Computed values

| crystal | system | method | remark | barrier to diffuse 10 Å from its lowest-energy site [eV] |
|---|---|---|---|---|
| interstitial Ca in organosilicate glass (SiCOH) where methyl groups number one-third of the Si atoms | +2 charge state, average over supercells | PBEsol on r2SCAN geometries | not checked against measurements; the glass is a bond-switching model | 1.23 |
| ruthenium interstitial in amorphous HfSiO4 | 0 charge state, average over supercells | r2SCAN | not checked against measurements; a learned potential made the glass; an electronic state is unsure | 1.66 |
| potassium interstitial in amorphous TiSi2O6 | +1 charge state, average over supercells | r2SCAN | not checked against measurements; a learned potential made the glass | 1.35 |
| an extra Sr atom in organosilicate glass (SiCOH) with CH2 as a quarter of its bridges | charge +2, mean over cells | PBEsol on r2SCAN geometries | not checked against measurements; the glass is a bond-switching model | 1.47 |
| molybdenum interstitial in amorphous GeO2 | 0 charge state, average over supercells | r2SCAN | not checked against measurements; a learned potential made the glass; an electronic state is unsure; a saddle is unconfirmed; a lower path may be missing; charge or spin leaves the guest in some cells | 6.99 |
| Ru interstitial in hydrogenated amorphous silicon carbonitride (a-SiCN:H, 21 at.% H) | 0 charge state, average over supercells | DD-PBE0 on r2SCAN geometries | not checked against measurements; the glass is a bond-switching model; an electronic state is unsure; the guest binds to a flaw of the glass in some cells; a lower path may be missing | 5.66 |
| interstitial Al in amorphous SiOCN containing 11% H | 0 charge state, average over supercells | HSE06 on r2SCAN geometries | not checked against measurements; the glass is a bond-switching model; a lower path may be missing | 2.92 |
| sodium interstitial in amorphous ZrO2 | +1 charge state, average over supercells | DD-PBE0 on r2SCAN geometries | not checked against measurements; a learned potential made the glass; a lower path may be missing | 3.03 |